crystal & theory & N–B distance in the transition state, breaking bond [Å] & modulus of the imaginary harmonic frequency of the transition structure on a rigid slab [1/cm] & net QTAIM charge on the adsorbate in the transition state [e] & ΔE$_{ZPE}$‡ for the forward reaction [eV] \\
\hline
decomposition of surface-bound BNB to surface-bound BN and boron adatom on Ir(211) & rev-vdW-DF2 & 2.36 & 229 & 0.12 & -0.03 \\